At the HSE06 level, In5AlAs2P4 in P1 (-0.5% biaxial strain in the (010) plane) shows a volume of 25.4 Å³/atom.

According to HSE06, Sc5HfN5 in C2/m (at 3 GPa) has a volume of 12.3 Å³/atom.

At the PBEsol level, Ti₅WCo₄ in P4/mmm (at 2.5 GPa) shows a volume of 13.0 Å³/atom.

At the r2SCAN level, Ba₂Ag₂Bi₂Se₃S₃ in Pm shows a volume of 27.8 Å³/atom.